DFT results

Calculations on orthorhombic CH8BN in Pnma, no. 62 with r²SCAN+rVV10 yield a hole eff. mass (b direction) of 1.1 m_e, a c-axis hole effective mass of 8.8 m_e and an a-axis hole effective mass of 8.9 m_e.
With r²SCAN, we obtain for tetragonal Al2AsP in P-4m2, no. 115 an absolute value of eQV_zz/h at the arsenic nucleus of 10.6 MHz, a highest NQR transition frequency for As of 5.28 MHz, an EFG tensor eigenvalue V_zz for P of -0.58 ×10²¹ V/m² and an EFG asymmetry parameter η at the P site of 0.00.
With r²SCAN, we obtain for tetragonal La2Zn4In3Al in P-4m2, no. 115 a reflectance at a wavelength of 450 nm of 57 %, a reflectance at a wavelength of 550 nm of 56 %, a reflectance at a wavelength of 633 nm of 58 % and a reflectance at a wavelength of 650 nm of 59 %.
Calculations on TaRhAuZn in P4mm with r²SCAN yield a Ta 5d PDOS at E_F (states/eV/Ta atom) of 0.90, a Rh 4d PDOS at E_F (states/eV/Rh atom) of 0.25, an Au 5d PDOS at E_F (states/eV/Au atom) of 0.10 and a Zn 3d PDOS at E_F (states/eV/Zn atom) of 0.008.
With r²SCAN, we obtain for tetragonal V2CrRu in P4/mmm, no. 123 an absorptive part of the interband relative permittivity at 3 eV of 30 and an absorptive part of the interband relative permittivity at 5 eV of 11.
With r²SCAN+rVV10, we obtain for monoclinic rubidium zinc bromide in P21/c, no. 14 an electron effective mass of 0.38 m_e.
Calculations on tetragonal Ca2RhPt3Ga4 in P-4m2, no. 115 with r²SCAN yield a reflectance at a wavelength of 450 nm of 56 %, a reflectance at a wavelength of 550 nm of 63 %, a reflectance at a wavelength of 633 nm of 65 % and a reflectance at a wavelength of 650 nm of 65 %.
Calculations on rhombohedral SrCa3Al8 in R3m, no. 160 with r²SCAN yield an electronic DOS at the Fermi energy of 0.43 per eV per atom.
Calculations on cubic NpP2O7 with r²SCAN yield a shortest P–O bond length of 1.51 Å and a shortest Np–O bond length of 2.22 Å.
With r²SCAN, we obtain for tetragonal Ti2MoMn3 in P4/mmm, no. 123 a ħω_p (intraband, unscreened) of 4.72 eV, a lowest bare plasma energy over all polarisations of 4.18 eV, an energy of the lowest plasmon mode of 10.53 eV, a solar absorptance at zero transmittance of 40 %, a visible light transmission (VLT) through a 10 nm film of 12 % and a hyperbolic bandwidth of 0.00 eV.
Calculations on monoclinic In3NpCl7 in Cm, no. 8 with r²SCAN+rVV10 yield a mean atomic volume of 29.2 Å³/atom.
Calculations on hexagonal YMgZn4 in P6/mmm, no. 191 with r²SCAN yield a mean atomic volume of 18.2 Å³/atom.